Calculated properties

1. AlCu6Ti in Pmm2: SOGGA (remark: doubtful: it includes the strain energy of another functional's geometry) TiCu3–AlCu3 mixing energy (Pmmn endmembers as reference) 27.58 meV/atom
2. Al3Cu12Ti in Fmm2: SOGGA (remark: doubtful: it includes the strain energy of another functional's geometry) TiCu3–AlCu3 mixing energy (Pmmn endmembers as reference) 8.147 meV/atom